Computed values

## Ta(110) on Al-ended Ti2AlC(0001) (211 MAX structure)
r2SCAN+rVV10 results
work of separation: 4.16 J/m²
work of adhesion (at most twice the metal's surface energy): 4.16 J/m²
contact angle: 63.0 degrees
spacing: 2.27 Å

## body-centered tetragonal In(110) covered by fcc Pt(111)
r2SCAN+rVV10 results
work of separation: 3.16 J/m²
shortest distance across: 2.63 Å
contact potential: 1.72 eV

## tetragonal BaNb4O6(100) covered by orthorhombic Cu3Ge(001)
r2SCAN+rVV10 results
work of separation: 2.27 J/m²
shortest distance across: 2.14 Å
contact potential: 1.41 eV

## F-43m ZnSe(110) on P-4m2 HgCdTe2(100) [zincblende (110)]
r2SCAN+rVV10 results
work of separation: 0.165 J/m²
shortest distance across: 2.73 Å
interface dipole: 0.281 eV

## bcc Ta(110) covered by CrB-type TaB(010)
r2SCAN+rVV10 results
work of separation: 5.57 J/m²
shortest distance across: 2.15 Å
contact potential: -0.0654 eV

## hexagonal WSe2(0001) covered by hexagonal MgTe(10-10)
r2SCAN+rVV10 results
work of separation: 0.202 J/m²
shortest distance across: 3.54 Å
interface dipole: 0.328 eV

## Ruddlesden-Popper Ca3Ti2O7(100) covered by tetragonal Cu2ZnGeS4(001)
r2SCAN+rVV10 results
work of separation: 0.911 J/m²
shortest distance across: 1.92 Å
interface dipole: 1.69 eV

## monoclinic BiVO4(010) covered by rhombohedral Bi2Te3(0001)
r2SCAN+rVV10 results
work of separation: 0.314 J/m²
shortest distance across: 3.13 Å
interface dipole: -0.464 eV

## Pnma SrCaSi(100) on Fm-3m MgO(100)
r2SCAN+rVV10 results
work of separation: 0.420 J/m²
shortest distance across: 2.66 Å
interface dipole: 0.575 eV

## X1-La2SiO5(100) covered by tetragonal Ba4As2O(001)
r2SCAN+rVV10 results
work of separation: 1.24 J/m²
shortest distance across: 2.72 Å
interface dipole: 0.337 eV

## tetragonal Hf3Ge2(111) covered by cubic LaSn3(110), fit 2
r2SCAN+rVV10 results
work of separation: 2.37 J/m²
shortest distance across: 2.69 Å
contact potential: 0.385 eV

## cubic HfO2(111) covered by cubic LaMg(111), fit 3
r2SCAN+rVV10 results
remark: this method failed a lab check: work of separation
work of separation: 1.01 J/m²

## tetragonal K2PtCl4(111) covered by hexagonal NbSi2(10-10)
r2SCAN+rVV10 results
remark: this method failed a lab check: work of separation
work of separation: 1.70 J/m²

## tetragonal Bi2OS2(001) covered by orthorhombic BaTiO3(010), fit 2
r2SCAN+rVV10 results
work of separation: 0.550 J/m²
shortest distance across: 2.60 Å
interface dipole: -0.697 eV

## R-3m Bi2Te3(0001) on Pnma CaTiO3(010)
r2SCAN+rVV10 results
work of separation: 0.354 J/m²
shortest distance across: 3.29 Å
interface dipole: 0.457 eV

## P63/mmc V2AlC(0001) on Fm-3m Au(111)
r2SCAN+rVV10 results
work of separation: 4.46 J/m²
shortest distance across: 2.75 Å
contact potential: -0.396 eV

## Ima2 Ba2In2O5(100) on P-42m AgIn5Se8(001)
r2SCAN+rVV10 results
work of separation: 0.928 J/m²
shortest distance across: 2.05 Å
interface dipole: 0.219 eV

## rock-salt HoS(100) covered by cubic MgAg(110)
r2SCAN+rVV10 results
work of separation: 1.13 J/m²
shortest distance across: 2.87 Å
contact potential: 1.68 eV

## cubic BaSnO3(110) covered by half-Heusler NbFeSb(110)
r2SCAN+rVV10 results
work of separation: 2.44 J/m²
shortest distance across: 1.91 Å
interface dipole: -0.310 eV

## monoclinic In2Ge2O7(110) covered by monoclinic LaNbO4(22-1)
r2SCAN+rVV10 results
work of separation: 1.48 J/m²
shortest distance across: 2.08 Å
interface dipole: -0.425 eV

## Pnma YScO3(100) on Pm-3m KHgF3(110)
r2SCAN+rVV10 results
work of separation: 1.84 J/m²
shortest distance across: 1.98 Å
interface dipole: 0.838 eV

## X2 oxyorthosilicate-structured Y2SiO5(001) with an Ag(111) overlayer
r2SCAN+rVV10 results
remark: this method failed a lab check: a work of adhesion's change between two substrates
work of separation: 0.730 J/m²
work of adhesion (at most twice the metal's surface energy): 0.728 J/m²
contact angle: 114 degrees

## cubic BaMoO3(100) covered by D03 LaMg3(100)
r2SCAN+rVV10 results
work of separation: 2.37 J/m²
shortest distance across: 2.14 Å
contact potential: -0.162 eV

## orthorhombic Sc2Te3(001) covered by NaTl-type LiGa(110)
r2SCAN+rVV10 results
remark: this method failed a lab check: work of separation
work of separation: 0.856 J/m²

## P21/m ZrSe3(001) on Fd-3m Si(110), fit 2
r2SCAN+rVV10 results
work of separation: 1.29 J/m²
shortest distance across: 2.23 Å
interface dipole: -0.155 eV

## I4/mmm RbAgO(110) on I41/a CaWO4(001)
r2SCAN+rVV10 results
work of separation: 0.420 J/m²
shortest distance across: 2.37 Å
interface dipole: -2.04 eV

## rhombohedral SrCN2(01-12) covered by fcc Pt(110)
r2SCAN+rVV10 results
remark: this method failed a lab check: work of separation
work of separation: 1.58 J/m²

## antifluorite Rh2P(110) covered by orthorhombic Nb5B6(010)
r2SCAN+rVV10 results
work of separation: 4.23 J/m²
shortest distance across: 2.21 Å
contact potential: -1.05 eV

## rhombohedral RbTbSe2(0001) covered by cubic AcH2(111)
r2SCAN+rVV10 results
remark: this method failed a lab check: work of separation
work of separation: 0.186 J/m²

## I4/mmm Ca4P2O(001) on Fmmm Rb2P3(011)
r2SCAN+rVV10 results
work of separation: 0.490 J/m²
shortest distance across: 2.31 Å
interface dipole: 0.715 eV

## pyrochlore Gd2Sn2O7(110) covered by bcc Na(110)
r2SCAN+rVV10 results
remark: this method failed a lab check: work of separation
work of separation: 1.35 J/m²

## Cmcm Hf3AlN(001) on P-3m1 CaMg2Bi2(0001)
r2SCAN+rVV10 results
remark: this method failed a lab check: work of separation
work of separation: 1.42 J/m²